When P_{Te} (site 4 of 4) in monoclinic Ga₈Te₄SeS₃ (No. 6) (1 of 8 replaced) is calculated with HSE06+D3(BJ) (remark: doubtful: it includes the strain energy of another functional's geometry), the ΔE_sub is 1.2 eV.